| formula | symmetry | system | method | remark | result |
|---|---|---|---|---|---|
| monoclinic HfO₂ | - | zirconium-hydrogen pair (Zr_{Hf}–Hᵢ), overall spin moment 0 μB when the defect charge is +1, 1 μB when it is 0 | HSE06 hybrid DFT | one charge is never the lowest (negative U) | (+1/0) charge transition level above the VBM 5.14 eV; (+1/0) charge transition level below the CBM 0.58 eV |
| ZrO2 | P42/nmc | interstitial Cr | r2SCAN with HSE06 band edges | a lower state may be missing; less sure for a partly filled d or f shell; the host's gap may be too narrow | (+1/0) charge transition level above the VBM 4.78 eV; (+1/0) charge transition level below the CBM 0.93 eV |
| N on an outer site of S in free-standing monolayer TiS3 | - | - | HSE06 hybrid DFT | such values missed their lab check | (0/−1) charge transition level above the VBM 0.53 eV; (0/−1) charge transition level below the CBM 0.56 eV; ε(0/-1) − E_vac -5.24 eV |
| w-AlN | - | nickel on the aluminum site (Ni_{Al}), ground-state configuration in each charge state | DD-r2SCAN | not checked against measurements | (−1/−2) charge transition level above the VBM 5.68 eV; ∂(ε(-1/-2) − E_VBM)/∂P 12 meV/GPa; pressure coefficient of EC − ε(-1/-2) 32 meV/GPa |
| ordered Hf₀.₅Zr₀.₅O₂ | P2₁, no. 4 | copper on the zirconium site (Cu_{Zr}), atomically ordered alloy | HSE06 hybrid DFT | less sure for a partly filled d or f shell; the carriers may be the host's own; a charge may not be stable; the host's gap may be too narrow; this method missed its lab check | (+3/+1) charge transition level above the VBM 0.75 eV; (+3/+1) charge transition level below the CBM 4.99 eV |
| α-quartz SiO2 | P3221 | Hf on Si's site next to a vacancy of O, net spin 1 μB at charge +1 and 0 μB at charge 0 | r2SCAN meta-GGA | one charge is never the lowest (negative U); this method missed its lab check | (+1/0) charge transition level above the VBM 1.79 eV; (+1/0) charge transition level below the CBM 4.82 eV |
| Si₂CN₄ | Aea2, no. 41 | arsenic on the carbon site (As_{C}) | HSE06 hybrid DFT | a lower state may be missing; the host's gap may be too narrow; this method missed its lab check | (0/−1) charge transition level above the VBM 1.94 eV; (0/−1) charge transition level below the CBM 3.87 eV |
| Sn_Si defect in a free-standing WSi₂N₄ monolayer | - | - | HSE06 hybrid DFT | such values missed their lab check | (0/−1) charge transition level above the VBM 0.91 eV; (0/−1) charge transition level below the CBM 1.73 eV; ε(0/-1) − E_vac -4.57 eV |
| wurtzite ZnO | - | silicon-vacancy pair (Si_{Zn}–V_{Zn}), ground-state configuration in each charge state | HSE06 hybrid DFT | its two charges lie on unlike sites or axes; not checked against measurements | (+2/+1) charge transition level above the VBM 0.09 eV; ∂(ε(+2/+1) − E_VBM)/∂P -24 meV/GPa; pressure coefficient of EC − ε(+2/+1) 40 meV/GPa |
| In-for-Mo substitution in a freestanding 2H-phase MoTe₂ monolayer | - | - | HSE06 hybrid DFT | such values missed their lab check | (+1/0) charge transition level above the VBM 0.00 eV; (+1/0) charge transition level below the CBM 1.57 eV; ε(+1/0) − E_vac -5.22 eV; (0/−1) charge transition level above the VBM 0.88 eV; (0/−1) charge transition level below the CBM 0.69 eV; ε(0/-1) − E_vac -4.34 eV |
| rutile MgF2 | P42/mnm | C on F's site | DD-RSH-CAM | the host's gap may be too wide | (−1/−2) charge transition level above the VBM 12.75 eV; (−1/−2) charge transition level below the CBM 1.46 eV; (−2/−3) charge transition level above the VBM 13.08 eV; (−2/−3) charge transition level below the CBM 1.13 eV |
| 4H-SiC | P63mc | Os on Si's site, on the quasi-cubic site of Si, net spin 2 μB at charge +2 and 1 μB at charge +1 | r2SCAN meta-GGA | this method missed its lab check | (+2/+1) charge transition level above the VBM 0.14 eV; (+2/+1) charge transition level below the CBM 2.47 eV |
| Se vacancy in free-standing puckered monolayer GeSe | - | - | r2SCAN+rVV10 | an unsure charge correction; such values missed their lab check | (+2/+1) charge transition level above the VBM -0.51 eV; (+2/+1) charge transition level below the CBM 2.12 eV; ε(+2/+1) − E_vac -5.50 eV; (−1/−2) charge transition level above the VBM 1.43 eV; (−1/−2) charge transition level below the CBM 0.18 eV; ε(-1/-2) − E_vac -3.56 eV |
| α-GaN | - | ruthenium interstitial (Ruᵢ), M_tot = 1 μ_B at q = +1, M_tot = 0 μ_B at q = 0, metastable state at q = 0 | HSE06 hybrid DFT | one charge is never the lowest (negative U); one charge would lose its carrier to a band | (+1/0) charge transition level above the VBM 3.24 eV; (+1/0) charge transition level below the CBM -0.02 eV |
| trigonal YOF | - | silicon on the fluorine site (Si_{F}) | DD-RSH-CAM | the carriers may be the host's own; a charge may not be stable; the host's gap may be too wide | (−3/−4) charge transition level above the VBM 7.60 eV; (−3/−4) charge transition level below the CBM 0.93 eV; (−4/−5) charge transition level above the VBM 8.22 eV; (−4/−5) charge transition level below the CBM 0.31 eV |
| monoclinic Ga₂O₃ | - | nickel on the gallium site (Ni_{Ga}), Ga site surrounded by 6 O atoms averaging 2.00 Å away, m_tot(q = +1) = 0 μB, m_tot(q = 0) = 1 μB | r2SCAN meta-GGA | this method missed its lab check | (+1/0) charge transition level above the VBM 0.78 eV; (+1/0) charge transition level below the CBM 2.24 eV |
| CuAu-I Ga₀.₅Al₀.₅As | - | germanium on the aluminum site (Ge_{Al}), atomically ordered alloy | HSE06 hybrid DFT | this method missed its lab check | (+1/0) charge transition level above the VBM 1.76 eV; (+1/0) charge transition level below the CBM 0.09 eV |
| cubic GaP | - | ruthenium on the gallium site (Ru_{Ga}) | r2SCAN with HSE06 band edges | less sure for a partly filled d or f shell | (+1/0) charge transition level above the VBM 0.81 eV; (+1/0) charge transition level below the CBM 1.44 eV; (0/−1) charge transition level above the VBM 1.40 eV; (0/−1) charge transition level below the CBM 0.86 eV |
| zincblende AlAs | - | nickel interstitial (Niᵢ) | DD-RSH-CAM | a lower state may be missing; less sure for a partly filled d or f shell; this method missed its lab check | (+2/+1) charge transition level above the VBM 0.62 eV; (+2/+1) charge transition level below the CBM 1.61 eV |
| 2H-MoS2 | P63/mmc | Ta on Mo's site | r2SCAN+rVV10 with HSE06 band edges + a hydrogenic model with r2SCAN's band mass | spin-orbit coupling matters here, and is left out; less sure for a partly filled d or f shell; this method missed its lab check | (0/−1) charge transition level above the VBM 0.09 eV; (0/−1) charge transition level below the CBM 1.39 eV |
| cross-layer P_SV_S complex in suspended monolayer 2H-WS₂ | - | - | HSE06 hybrid DFT | such values missed their lab check | (+1/0) charge transition level above the VBM -0.03 eV; (+1/0) charge transition level below the CBM 2.39 eV; ε(+1/0) − E_vac -6.14 eV; (0/−1) charge transition level above the VBM 0.98 eV; (0/−1) charge transition level below the CBM 1.38 eV; ε(0/-1) − E_vac -5.13 eV |
| hexagonal BN | - | iridium on the boron site (Ir_{B}) | r2SCAN+rVV10 with HSE06 band edges | spin-orbit coupling matters here, and is left out; less sure for a partly filled d or f shell; an unsure finite-size correction; the host's gap may be too narrow | (+2/+1) charge transition level above the VBM 0.43 eV; (+2/+1) charge transition level below the CBM 5.08 eV |
| Cr-for-W substitution in a freestanding 2H-phase WSe₂ monolayer | - | - | rev-vdW-DF2 | its spin or shape changed in this method; such values missed their lab check | (0/−1) charge transition level above the VBM 1.57 eV; (0/−1) charge transition level below the CBM 0.03 eV; ε(0/-1) − E_vac -3.74 eV; (−1/−2) charge transition level above the VBM 2.46 eV; (−1/−2) charge transition level below the CBM -0.86 eV; ε(-1/-2) − E_vac -2.86 eV |
| an adatom of Ti on free-standing monolayer 1T-PtS2 | - | - | rev-vdW-DF2 | one charge is never the lowest in HSE06 (negative U); such values missed their lab check | (+2/+1) charge transition level above the VBM -0.83 eV; (+2/+1) charge transition level below the CBM 2.59 eV; ε(+2/+1) − E_vac -7.40 eV |
| rhombohedral AlF₃ | - | sulfur on the fluorine site (S_{F}) | G₀W₀@r2SCAN + r2SCAN relaxation energies | an unsure finite-size correction; the carriers may be the host's own; a charge may not be stable; the host's gap may be too narrow; not converged with the cell's size; not checked against measurements | (+5/+4) charge transition level above the VBM 2.54 eV |
| MgO | Fm-3m | B on Mg's site, in its lowest form at each charge | HSE06 hybrid DFT | not checked against measurements | (+1/0) charge transition level above the VBM 5.70 eV; ∂(ε(+1/0) − E_VBM)/∂P -6 meV/GPa; pressure coefficient of EC − ε(+1/0) 70 meV/GPa |
| zinc-blende GaAs | F-43m | vacancy of Ga, in its lowest form at each charge | HSE06 hybrid DFT | - | (−1/−2) charge transition level above the VBM 0.49 eV; ∂(ε(-1/-2) − E_VBM)/∂P -9 meV/GPa; pressure coefficient of EC − ε(-1/-2) 126 meV/GPa |
| alpha-Si3N4 | P31c | Ag on Si's site, on the 6c site with 4 N neighbours at a mean 1.74 Å | G₀W₀@r2SCAN + r2SCAN relaxation energies | less sure for a partly filled d or f shell; an unsure finite-size correction; the host's gap may be too narrow; not converged with the cell's size; not checked against measurements | (−2/−3) charge transition level above the VBM 3.72 eV |
| Ni on Hf's site in free-standing monolayer 1T-HfS2 | - | - | r2SCAN+rVV10 + spin-orbit coupling | such values missed their lab check | (+2/+1) charge transition level above the VBM -0.41 eV; (+2/+1) charge transition level below the CBM 1.97 eV; ε(+2/+1) − E_vac -7.05 eV; (+1/0) charge transition level above the VBM -0.63 eV; (+1/0) charge transition level below the CBM 2.20 eV; ε(+1/0) − E_vac -7.28 eV |
| an extra In atom in amorphous Si4O5N2 | - | mean over cells' lowest sites | r2SCAN+rVV10 on r2SCAN geometries | not checked against measurements; a learned potential made the glass; inside a band | (+3/+2) charge transition level above the VBM -0.65 eV |
| ordered In₀.₁₂₅Al₀.₈₇₅N | Cm, no. 8 | potassium on the indium site (K_{In}), atomically ordered alloy | HSE06 hybrid DFT | the host's gap may be too narrow | (−1/−2) charge transition level above the VBM 2.34 eV; (−1/−2) charge transition level below the CBM 2.21 eV |
| cristobalite-like GeSe₂ | I4̄2d, no. 122 | hydrogen on the selenium site (H_{Se}) | DD-RSH-CAM | a charge may not be stable; this method missed its lab check | (+1/0) charge transition level above the VBM 1.19 eV; (+1/0) charge transition level below the CBM 1.68 eV; (0/−1) charge transition level above the VBM 1.22 eV; (0/−1) charge transition level below the CBM 1.65 eV |